crystal  space group  method  remark  net moment [μB per atom]  measured
ScOAt  Pmmn  r2SCAN+D4  -  0.00  -
ReOs  #62  r2SCAN  -  0.00  -
La5Sn3  #140  r2SCAN  the magnetic order is undecided  0.41  -
NbWO5(ClO2)  #2  r2SCAN+rVV10  -  0.00  -
RbNbBr2Cl4  P-1  PBEsol  -  0.00  -
C14 HfAl2  #194  r2SCAN  -  0.00  -
Zr2TaC3  #164  r2SCAN  -  0.00  -
Pd2Cu2Zn3Sn  Fmmm  PBEsol  -  0.00  -
Zr8P7  #225  r2SCAN  -  0.00  -
NbOCl2  Pmn21  r2SCAN+rVV10  -  0.00  -
VMnOs2  Fm-3m  r2SCAN  -  0.97  -
KLaSe2  #166  r2SCAN+rVV10  -  0.00  -
RbSrI3  #167  r2SCAN+rVV10  -  0.00  -
AsTe2O6F  #31  r2SCAN+D4  -  0.00  -
Li4AgH3  #156  vdW-DF3-opt2  -  0.00  -
PrOs2  Fd-3m  r2SCAN  4f moments left out  0.00  PrOs2 (P63/mmc): saturation moment per atom 0.333 μB (0 K)
Al2Br3Cl3  P31m  r2SCAN+rVV10  -  0.00  -
MoTc  #221  r2SCAN  -  0.00  -
Li2CuSiP  R3m  PBE  -  0.00  -
BaCuSi  P213  r2SCAN  -  0.00  -
ditantalum pentoxide (Ta2O5)  #141  PBEsol  -  0.00  -
YZr2TaO8  P2/c  HSE06  -  0.00  -
K3TlO2  #44  r2SCAN  -  0.00  -
Ba3P4  #43  r2SCAN+rVV10  -  0.00  -
La2TiO3S2  #8  r2SCAN  -  0.00  -
Rb6W2MoO12  #12  r2SCAN  -  0.00  -
Li5Pd2Ga  #115  PBEsol  -  0.00  -
Ag4PbSI4  #186  r2SCAN  -  0.00  -
CaPd2Au3  P6/mmm  r2SCAN  -  0.00  -
C15 ZrMo2  -  r2SCAN  -  0.00  -
LiAgI2  #26  r2SCAN+rVV10  -  0.00  -
Cs2LiVO4  Pmn21  r2SCAN  -  0.00  -